Calculated properties

[SevenNet-0 (machine-learned potential)] Pt2Pd (space group I4/mmm), (110) surface, 7.8 Å film: surface formation energy = 1.61 J/m^2
[r2SCAN meta-GGA] rhombohedral Ni₃Se₂(0001) slab (space group #155), t_film = 4.7 Å: average distance from each atom to its closest neighbor = 2.331 angstrom, film thickness t from the outermost nuclear positions = 3.754 angstrom, smallest interatomic separation = 2.326 angstrom
[r2SCAN meta-GGA] Co₃Fe₅B₈ (space group #6), neutral Fe-site vacancy (site 3 of 5), supercell of 32 atoms: average outward relaxation of the first-neighbor shell around the defect = -0.052 angstrom, greatest distance moved by any host atom = 0.098 angstrom
[DFT-LDA] Ta2Mo (space group P-3m1), (11-20) surface, 9.1 Å film: work function φ = 4.46 eV
[GGA-PBEsol] Zn₂Si₂As₃Sb (space group #5), Ge-on-Sb substitution, 1/4 substitution (remark: doubtful): total magnetization of the cell = 0.189 Bohr magnetons, largest local spin magnetic moment μ_spin = 0.034 Bohr magnetons
[HSEsol] Ga₂YLa (space group #139): density of states within about 0.4 eV of the Fermi energy = 0.352 states/eV per atom
[r2SCAN meta-GGA] Ga₄ZnMgO₈ (space group #160), neutral antisite Zn on the Mg sublattice, relative to the pure elements, supercell of 56 atoms: energy of formation = 3.02 eV
[r2SCAN meta-GGA] GaAlIn₁₀P₁₂ (space group #8): mean atomic volume = 24.8 A^3/atom